DFT results

Sc3MnC3 (space group Cmcm), (001) surface, 7.0 Å film by HSE06 → WF 3.6 eV
Sr-Ca-Au compound SrCa4Au2 (space group #11) by MACE-MPA-0 (machine-learned potential) → volume per atom 33 A^3/atom
AgIBr2 (space group #12), (100) surface plane, 14.7 Å film by sX-LDA → calculated band gap 1.2 eV
Na2HgSnSe4 (sodium mercury tin selenide) (space group #82), (100) surface plane, 13.5 Å film by TM → CBM depth below vacuum 4.0 eV
Hf2TiC2N (space group #156), Se replacing C (next to 3 Hf and 3 Ti), 1 in 8 by r2SCAN → density of states N(E) averaged over approximately E_F ± 0.4 eV 0.276 states/eV per atom
Co-Pd-Ni compound Co3PdNi6 (space group #11) by EAM (force field) (remark: without LO-TO splitting) → ω_max(Γ) 305 cm^-1
VRu2Si (vanadium ruthenium silicide) (space group #123), Cr replacing vanadium, 1 in 8 by r2SCAN (remark: doubtful) → density of states N(E) averaged over approximately E_F ± 0.4 eV 0.600 states/eV per atom
K3TaNb2O9 (potassium tantalum niobium oxide) (space group #6) by LDA → calculated largest E_g near the Fermi energy 1.869 eV, calculated energy separation between the highest filled and lowest empty states 1.869 eV
Ta2MoSi2 (tantalum molybdenum silicide) (space group #127) by HSE06 → density of states N(E) averaged over approximately E_F ± 0.2 eV 0.417 states/eV per atom
CaMgO2, (010) film, about 9 Å thick by r2SCAN → calculated direct gap E_g,dir 3.658 eV
TaHf2S5Te (space group #156), P replacing S (site 4 of 5), 1 in 20 by r²SCAN+D3(BJ) → density of states N(E) averaged over approximately E_F ± 0.4 eV 0.358 states/eV per atom
SnGe3 (tin germanide) (space group #12), neutral Sn antisite on the Ge site (site 6 of 6), 32-atom cell, Sn-rich by WC (remark: doubtful: it includes the strain energy of another functional's geometry) → formation enthalpy 0.2 eV